Simulation summary

Q: What does RPBE give for Ti at the Σ11 (113)[1-10] symmetric tilt grain boundary in fcc Rh (1.19 solute atoms per nm²) (remark: the same calculation in r2SCAN missed its lab check)?
A: The min. E_seg, E(most stable segregation site) − E(most stable site in bulk Rh) is -0.04 eV.